Calculated properties

B3LYP-D4/C-PCM with 12 explicit outer waters run on monoanion [Ni(C4H3O6)(H2O)3]⁻ in water solution, octahedral, triplet, ligand bound by 1 alcohol O and 2 carboxyl O, protonated at alcohol O; ligand, in any protonation state: L-tartrate finished: mean bond length from Ni to the ligand's alcohol O = 2.033 Å, avg. d(Ni–O_carboxyl) = 2.090 angstrom, ⟨r(Ni–OH2)⟩ = 2.115 angstrom, number of hydrogen bonds accepted from the solute by outer-shell water molecules = 6, number of H-bonds accepted from outer-shell waters = 8